Computed values

We ran r2SCAN, for one domain at 0 K on catangasite (Ca3Ga3O14Si2Ta) and found that its magnitude of d_33 along [001] is 0.0 pC/N.

We ran r2SCAN, for one domain at 0 K on CuPt-ordered AlAs2Ga [R3m] and found that its magnitude of d_33 along [001] is 1.3 pC/N.